Simulation summary

* gaseous CoFCl(tmeda)⁻, in loosely held pieces, anion of: chlorofluoro(tetramethylethylenediamine)cobalt: ωB97M-V//ωB97X-D3(BJ) 2S+1 (ground state) 3
* gaseous VEt3(OH)⁺, cation of: triethyl(hydroxo)vanadium: ωB97M-V//ωB97X-D3(BJ) 2S+1 (ground state) 1
* gaseous Ni(dmae)2, name: bis(2-dimethylaminoethoxo)nickel: ωB97M-V//ωB97X-D3(BJ) 2S+1 (ground state) 1
* gaseous Co(Me-amd)2, Me-amd: N,N'-dimethylacetamidinate: ωB97M-V//ωB97X-D3(BJ) multiplicity of the electronic ground state 4
* gaseous Ru(CH3CH2O)F4: ωB97M-V//ωB97X-D3(BJ) multiplicity of the electronic ground state 4
* gaseous Ir(CH3O)3F3: ωB97M-V//ωB97X-D3(BJ) multiplicity of the electronic ground state 4
* gaseous RuO(CH3O)F3: ωB97M-V//ωB97X-D3(BJ) multiplicity of the electronic ground state 1
* gaseous Cu(SiHCl2)(acac), acac: acetylacetonate: ωB97M-V//ωB97X-D3(BJ) multiplicity of the electronic ground state 2
* gaseous RuHCl2I(CO)2: ωB97M-V//ωB97X-D3(BJ) multiplicity of the electronic ground state 1
* gaseous Ru((CH3)3CNH)Cl3: ωB97M-V//ωB97X-D3(BJ) multiplicity of the electronic ground state 1